Computed values

An O atom (bonded to 1 In and 2 Ga at 1.82 to 2.26 Å) in In-Ga-Zn oxide (amorphous, 1:2:1 metal atomic ratio) (quenched structure 1, no defects) was studied in r2SCAN with semicore states (remark: such values missed their lab check; a learned potential made the glass), where its nuclear quadrupole coupling constant C_Q of ¹⁷O equals 5.62 MHz.
Within LAK on r2SCAN geometries, an O atom (bonded to 1 In and 2 Ga; 2.53 Å from the defect) at an O vacancy holding one H (charge -1; as H on metal; the missing O was bonded to 1 In and 3 Ga; nearest metals Ga at 1.5 Å, Ga at 2.1 Å, Ga at 2.1 Å, In at 2.3 Å and In at 3.5 Å) in amorphous oxide of In and Ga in the atomic ratio 1:5 (remark: such values missed their lab check; a learned potential made the glass; metals trap two of the electrons, and in HSE06 such forms are almost never as stable as charge +1) is found to have a nuclear quadrupole coupling constant C_Q of ¹⁷O of 4.23 MHz.
Within r²SCAN, an O atom (bonded to 2 In and 2 Zn; 2.76 Å from the defect) at interstitial H (charge -1; as H on metal; nearest metals Zn at 1.6 Å, In at 2.0 Å, Zn at 2.3 Å, Zn at 2.8 Å and In at 3.3 Å) in amorphous oxide of In and Zn in the atomic ratio 1:2 (remark: such values missed their lab check; a learned potential made the glass; usually not the lowest form at this charge) is found to have a nuclear quadrupole coupling constant C_Q of ¹⁷O of 2.08 MHz and an EFG tensor asymmetry of 0.78.
An O atom (bonded to 3 In and 1 Ga at 1.92 to 2.42 Å) (the lower in coupling of 2 such) in amorphous oxide of In and Ga in the atomic ratio 3:1 (quenched structure 3, no defects) was studied in HSE06 on r2SCAN geometries (remark: such values missed their lab check; a learned potential made the glass), where its nuclear quadrupole coupling constant C_Q of ¹⁷O equals -2.58 MHz.